Calculated properties

| compound | method | remark | harmonic heat capacity (100 K) [J/(g K)] | harmonic heat capacity (150 K) [J/(g K)] | harmonic heat capacity (200 K) [J/(g K)] | harmonic heat capacity (250 K) [J/(g K)] | harmonic heat capacity (300 K) [J/(g K)] | harmonic heat capacity (400 K) [J/(g K)] |
|---|---|---|---|---|---|---|---|---|
| melt-quenched amorphous ZrO2-HfO2-Ta2O5 (40.9 mol% HfO2 and 10.5 mol% Ta2O5, balance ZrO2) | r²SCAN+rVV10 | a learned potential made the glass | 0.135 | 0.205 | 0.261 | 0.303 | 0.333 | 0.372 |